Computed values

formula & symmetry & system & functional & remark & result \\
\hline
Zr2Hf3S9Se & Cm & - & r2SCAN+D3(BJ) & - & atomic volume 22.8 A^3/atom \\
InGaPSb & Pmm2 & neutral P-on-In antisite, under -1.6% of biaxial strain in the (001) plane (on the ordered crystal's own axes), 32-atom cell, from the pure elements & GGA-PBE & - & ΔEf 1.53 eV \\
Sn2Zr2SeS7 & - & sheet & PET-MAD-S 1.6 (machine-learned potential) & - & formation energy from the elements -1.11 eV/atom \\
scheelite-type WPbO4 (001) & - & t_film = 6.0 Å & GGA-PBEsol & - & E_vac − E_CBM 3.48 eV \\
TeO3 & Pnma & (100) surface, 10.6 Å film & GGA-PBE & - & γ_surf 1.12 J/m2 \\
NiCoB2 & C2/m & - & MACE-MPA-0 (machine-learned potential) & - & atomic volume 7.9 A^3/atom \\
Cu2YBaO5 & P4/mmm & - & GGA-PBE & - & unit cell dimension a 3.892 Å; lattice parameter c 7.560 Å \\
B2 CoFe & Pm-3m & (110) surface, 16.1 Å film & GGA-PBE & - & E_vac − EF 4.84 eV \\
Pd4Te5Se3 & R3 & - & GGA-PBEsol & - & density of electronic states g(E) within roughly 0.4 eV on either side of the Fermi level 0.539 states/eV per atom; ΔH_mix relative to PdTe2 (Pa-3) and PdSe2 (Pa-3) 5.061 meV per atom \\
Zr2Hf2Si4Se3S & Cm & Ga_Si defect, 1 out of 16 & PET-OMat-S (machine-learned potential) & - & substitution energy E_sub 0.49 eV \\
GeSi5N8 & I-4 & V_Si^× defect (site 2 of 2), supercell of 28 atoms & r²SCAN & - & total spin magnetic moment of the cell 4 Bohr magnetons; largest local spin magnetic moment μ_spin 0.261 Bohr magnetons \\
ZnRuB4 & Pmm2 & V_Ru^× defect, 24-atom supercell, referenced to the pure elements & GGA-PBE & - & ΔEf 3.36 eV \\
cubic AlP (110) & - & t_film = 9.7 Å & PW91 & - & E_vac − E_CBM 4.76 eV \\
1T-HfSe2 & - & sheet, thickness of 5 layers & HSE06@PBE & - & E_vac − E_CBM 4.76 eV \\
GaCuS2 (100) & Pmn21 & t_film = 3.8 Å & GGA-PBE & - & VBM depth below vacuum 5.18 eV \\
Ba2YNbO6 & Fm-3m & (110) surface, 6.0 Å film & r2SCAN+rVV10 & - & E_vac − E_CBM 2.56 eV \\
In3GaN2As2 & Fmm2 & - & PET-OMat-S (machine-learned potential) & - & atomic volume 20.8 A^3/atom \\
MoWSeTe3 & P3m1 & S_Se defect, 1 out of 4 & optB88-vdW & doubtful: it includes the strain energy of another functional's geometry & substitution energy E_sub -0.46 eV \\
ZrTiCN & R3m & N_C^× defect, supercell of 28 atoms & GGA-PBEsol & - & density of electronic states g(E) within roughly 0.4 eV on either side of the Fermi level 0.300 states/eV per atom \\
BiSbSeTe2 & - & neutral Bi-on-Sb antisite in a sheet, 20-atom cell & HSE & - & E_vac − E_CBM 4.44 eV \\
orthorhombic BaF2 (010) & - & t_film = 4.1 Å & GGA-PBE & - & E_vac − E_CBM 1.32 eV \\
GeBiSb3Te7 & P3m1 & Sb_i^× defect, 36-atom supercell, referenced to the pure elements & rev-vdW-DF2 & - & ΔEf 2.24 eV \\
SnSiO4 & C2221 & Ga_Sn defect, 1 out of 4 & SCAN & - & computed maximum bandgap in the neighbourhood of the Fermi energy 3.505 eV; computed E_LUMO − E_HOMO 0.000 eV \\
Ti4NbN5 & Immm & - & PET-OMAD-S (machine-learned potential) & - & bulk modulus B 274 GPa \\